Calculated properties

ordered Sn0.5Ge0.5Se0.125S0.125Te0.75 (space group P-1) by N12 (remark: doubtful: the cell and its end members may not have kept one structure) => excess enthalpy over a mechanical mixture of C2/m Sn2Ge2SeTe3 and C2/m Sn2Ge2STe3 0.205 meV atom⁻¹